Calculated properties

1. Sn2TiS3Se3 (P3m1), (0001) in-plane biaxial strain of +1.6%: PET-OMat-S+D3(BJ) (machine-learned potential) energy relative to the unstrained cell 5.123 meV/atom, mean in-plane stress, positive in tension 2.226 GPa
2. InScAl2N4 (P2/m), +2.4% axial strain along [001] at fixed cross-section: SevenNet-l3i5+D3(BJ) (machine-learned potential) energy relative to the unstrained cell 7.577 meV/atom, uniaxial stress, positive in tension 9.904 GPa